First-principles data

According to PET-MAD-S 1.6 (machine-learned potential), ZnZr5 (space group P4/mmm, No. 123) has a ΔE_f of -0.08 eV per atom. At the SevenNet-0 (machine-learned potential) level, BiScS2 (space group C2/c, No. 15) shows a ΔE_f of -1.29 eV per atom. At the MS-PBEl level, A15 W3Si (space group Pm-3n, No. 223) shows a ΔE_f of -0.03 eV per atom. According to PET-OMAD-S (machine-learned potential), GeSbSe3 (space group R3m, No. 160) (remark: doubtful: it includes the strain energy of another functional's geometry) has a ΔE_f of -0.19 eV per atom. According to PET-MAD-S 1.6 (machine-learned potential), InAl2PSb2 (space group P3m1) has a ΔE_f of -0.26 eV per atom. According to DFT-PBEsol, Ti4RuPd (space group P4/mmm) has a ΔE_f of -0.50 eV per atom. According to SCAN, RuBa2N2 (space group I4/mmm, No. 139) has a ΔE_f of -0.59 eV per atom. According to DFT-r2SCAN, Ga2B2AsP3 (space group Pm, No. 6) has a ΔE_f of -0.25 eV per atom. At the r2SCAN+D3(BJ)-ATM level, CdSnZn2Te4 (space group I-4) shows a ΔE_f of -0.34 eV per atom. At the MACE-MPA-0 (machine-learned potential) level, Zn3MgCd2Se6 (space group P1, No. 1) shows a ΔE_f of -0.77 eV per atom. According to r2SCAN+rVV10, Pt3Zn (space group P-6m2) has a ΔE_f of -0.27 eV per atom. According to DFT-HSE06, PdPtCa2 (space group Fm-3m, No. 225) has a ΔE_f of -0.85 eV per atom. At the SCAN+rVV10 level, GaNiF6 (space group R-3, No. 148) (remark: doubtful: it includes the strain energy of another functional's geometry) shows a ΔE_f of -2.40 eV per atom. At the rSCAN level, PdHfTe4 (space group P-3m1, No. 164) shows a ΔE_f of -0.63 eV per atom. At the DFT-HSE06 level, Al3Zn2Mg (space group Cmmm, No. 65) shows a ΔE_f of 0.03 eV per atom. According to rVV10, Hg4Te3Se (space group Pm, No. 6) has a ΔE_f of -0.05 eV per atom. According to RPA@r2SCAN, Sr2NH (space group P-3m1, No. 164) has a ΔE_f of -0.66 eV per atom. According to DFT-HSE06, MnFeNi4Cu2N2 (space group I4/mmm) (remark: not the ground state; doubtful) has a ΔE_f of -0.17 eV per atom. At the DFT-PBEsol level, cubic CsGeBr3 (space group Pm-3m, No. 221) shows a ΔE_f of -1.26 eV per atom. At the DFT-HSE06 level, CaLuGaSi (space group Amm2) (remark: doubtful: it includes the strain energy of another functional's geometry) shows a ΔE_f of -0.60 eV per atom. According to PET-MAD-S 1.6 (machine-learned potential), Zr4STe7 (space group P3m1, No. 156) (remark: doubtful: it includes the strain energy of another functional's geometry) has a ΔE_f of -1.02 eV per atom. According to LAK, ZnCd4Se5 (space group R-3m, No. 166) (remark: doubtful: it includes the strain energy of another functional's geometry) has a ΔE_f of -0.60 eV per atom. At the DFT-r2SCAN level, ZnGe (space group Cmc2_1, No. 36) shows a ΔE_f of 0.24 eV per atom. According to MACE-MPA-0 (machine-learned potential), SrAg2Sn3 (space group P6/mmm) has a ΔE_f of -0.23 eV per atom.